Simulation summary

Calculations on cubic Li2InPb (space group Fm-3m) with DFT-LDA (remark: doubtful) yield a mean Fermi velocity of 12.05 10⁵ m/s.
With BLYP, we obtain for Se2MoO9 (space group P-3m1) a lowest optical phonon at the zone centre (negative if imaginary) of -406.4 cm⁻¹.
With DFT (r2SCAN), we obtain for orthorhombic ordered AlP0.25Sb0.75 (space group Pmm2) (under biaxial strain of -1% in the (001) plane) a theoretical smallest direct gap of 0.955 eV.
Calculations on cubic HfPtSi (space group F-43m) with hybrid DFT (HSE06) yield a theoretical band gap of 1.8 eV.